DFT results

When a neutral Ga interstitial in In3GaP3Sb [Amm2] (32-atom cell) is calculated with DFT-r2SCAN, the largest shift of a host atom is 0.183 Å.
We ran DFT-r2SCAN on a neutral Ru interstitial in Ca2RuRh3Si4 [P-4m2] (30-atom cell) and found that its largest shift of a host atom is 2.436 Å.
When O_i^× in Ga5N4As [R3m] (30-site supercell) is calculated with DFT-r2SCAN, the largest shift of a host atom is 1.217 Å.
We ran r2SCAN+D3(BJ) on Cd_i^× in CdAt2 [R-3m] (24-site supercell) and found that its largest shift of a host atom is 0.301 Å.